Simulation summary

formula; case; method; remark; result
amorphous indium gallium zinc oxide with an atomic ratio of In:Ga:Zn = 1:4:1; O atom (bonded to 3 Ga at 1.82 to 1.97 Å), quenched sample no. 5, free of defects; r²SCAN with semicore states; "such values missed their lab check; a learned potential made the glass"; NQCC C_Q for ¹⁷O 5.72 MHz
amorphous Ga-Zn-O with Ga:Zn = 1:2; "O atom (bonded to 2 Ga and 1 Zn; 2.82 Å from the defect) at an O vacancy holding one H (charge +1; as H on metal; the missing O was bonded to 1 Ga and 3 Zn; nearest metals Ga at 1.8 Å, Zn at 2.0 Å, Zn at 2.3 Å, Zn at 3.1 Å and Ga at 3.4 Å)"; r2SCAN; "such values missed their lab check; a learned potential made the glass; includes a lasting rearrangement of the glass"; "NQCC C_Q for ¹⁷O 4.82 MHz; quadrupolar asymmetry 0.19"
amorphous indium gallium zinc oxide with an atomic ratio of In:Ga:Zn = 4:1:1; "O atom (bonded to 3 In and 1 Zn; 3.64 Å from the defect) at an O vacancy (charge +2; the missing O was bonded to 4 In; nearest metals In at 2.2 Å, In at 2.5 Å, In at 2.5 Å, In at 2.6 Å and In at 3.1 Å)"; LAK on r²SCAN geometries; "such values missed their lab check; a learned potential made the glass"; NQCC C_Q for ¹⁷O -2.50 MHz
amorphous In-Ga-Zn oxide (In:Ga:Zn = 2:3:1); O atom (bonded to 1 In, 2 Ga and 1 Zn at 1.88 to 2.29 Å), defect-free, quenched sample 5; r²SCAN with semicore states; "such values missed their lab check; a learned potential made the glass"; NQCC C_Q for ¹⁷O -3.23 MHz
amorphous InGaZnO4; "O atom (bonded to 1 In and 2 Ga; 3.79 Å from the defect) at an O vacancy holding one H (charge -1; as H on metal; the missing O was bonded to 2 Ga and 1 Zn; nearest metals Ga at 1.5 Å, Ga at 1.5 Å, Zn at 2.0 Å, Zn at 3.8 Å and In at 3.8 Å)"; LAK on r²SCAN geometries; "such values missed their lab check; a learned potential made the glass; metals trap two of the electrons, and in HSE06 such forms are almost never as stable as charge +1"; NQCC C_Q for ¹⁷O 4.68 MHz
In₂O₃ in the amorphous phase; "O atom (bonded to 3 In; 3.57 Å from the defect) at an O vacancy holding two H (charge 0; as two H on metals; the missing O was bonded to 4 In; nearest metals In at 2.1 Å, In at 2.2 Å, In at 2.4 Å, In at 2.9 Å and In at 3.9 Å)"; HSE06 on r²SCAN geometries; "such values missed their lab check; a learned potential made the glass"; NQCC C_Q for ¹⁷O 5.79 MHz
amorphous In-Zn oxide (In:Zn = 1:3); "O atom (bonded to 1 In and 3 Zn; to 2 In and 2 Zn without the defect; 2.64 Å from the defect) at an O vacancy (charge 0; the missing O was bonded to 4 Zn; nearest metals Zn at 1.2 Å, Zn at 1.5 Å, Zn at 2.6 Å, Zn at 3.0 Å and Zn at 3.0 Å)"; HSE06 on r²SCAN geometries; "such values missed their lab check; a learned potential made the glass; it may ionize in a larger cell; includes a lasting rearrangement of the glass"; NQCC C_Q for ¹⁷O -2.19 MHz
amorphous indium gallium zinc oxide with an atomic ratio of In:Ga:Zn = 3:1:2; "O atom (bonded to 3 In and 1 Zn; 2.38 Å from the defect) at an O vacancy (charge +2; the missing O was bonded to 2 In, 1 Ga and 1 Zn; nearest metals In at 1.9 Å, Ga at 2.0 Å, In at 2.6 Å, In at 2.9 Å and Zn at 3.2 Å)"; LAK on r²SCAN geometries; "such values missed their lab check; a learned potential made the glass; includes a lasting rearrangement of the glass"; NQCC C_Q for ¹⁷O 0.82 MHz
amorphous indium gallium zinc oxide with an atomic ratio of In:Ga:Zn = 1:1:2; "O atom (bonded to 2 In, 1 Ga and 1 Zn; to 1 In, 1 Ga and 1 Zn without the defect; 3.30 Å from the defect) at an O vacancy (charge +2; the missing O was bonded to 1 In and 2 Ga; nearest metals Ga at 1.8 Å, In at 2.4 Å, Ga at 2.7 Å, Ga at 3.2 Å and In at 3.6 Å)"; r2SCAN; "such values missed their lab check; a learned potential made the glass"; "NQCC C_Q for ¹⁷O -3.39 MHz; quadrupolar asymmetry 0.34"
amorphous In-Zn-O with In:Zn = 5:1; "O atom (bonded to 4 In; 3.06 Å from the defect) at an O vacancy holding one H (charge -1; as H on metal; the missing O was bonded to 4 In; nearest metals In at 1.9 Å, In at 2.0 Å, In at 2.3 Å, In at 2.9 Å and Zn at 3.7 Å)"; LAK on r²SCAN geometries; "such values missed their lab check; a learned potential made the glass; it may ionize in a larger cell; metals trap two of the electrons, and in HSE06 such forms are almost never as stable as charge +1"; NQCC C_Q for ¹⁷O 2.25 MHz
amorphous In-Ga oxide (In:Ga = 3:1); "O atom (bonded to 2 In and 1 Ga; 2.98 Å from the defect) at interstitial H (charge +1; as a hydroxyl; nearest metals Ga at 2.5 Å, In at 2.5 Å, In at 2.6 Å, In at 2.6 Å and In at 3.1 Å)"; LAK on r²SCAN geometries; "such values missed their lab check; a learned potential made the glass"; NQCC C_Q for ¹⁷O 5.08 MHz
amorphous In-Ga-O with In:Ga = 1:1; "O atom (bonded to 1 In and 2 Ga; 3.18 Å from the defect) at an O vacancy (charge +2; the missing O was bonded to 1 In and 2 Ga; nearest metals Ga at 1.8 Å, Ga at 2.3 Å, In at 2.5 Å, In at 3.1 Å and In at 3.4 Å)"; r2SCAN; "such values missed their lab check; a learned potential made the glass"; "NQCC C_Q for ¹⁷O -4.61 MHz; quadrupolar asymmetry 0.85"